Calculated properties

crystal, space group, functional, theoretical electronic band gap [eV]
Hf2SnS6, P-3m1, evGW0, 2.15
ZnFeOF3, No. 9, r2SCAN+U, 2.94
Mg2Co3O6, C2/m, r2SCAN meta-GGA, 1.12
Na4HgSb2, No. 166, DD-RSH-CAM with spin-orbit coupling, 1.43
CuNiTe2O8, No. 14, HSE06 hybrid DFT, 2.67
GdAu2Si2, No. 139, DFT (PBE), 0.00
Li4Y2GaSi, Pmma, DFT (PBE), 0.00
HfTaFe4, No. 186, r2SCAN meta-GGA, 0.00
LiReO4, No. 63, optB86b-vdW, 3.97
Sr3Zn2O4I2, I4/mmm, r2SCAN+rVV10, 0.85
LiAgBa2O4, No. 123, HSE06 hybrid DFT, 2.16
NaGa2Bi2, No. 194, r2SCAN meta-GGA, 0.00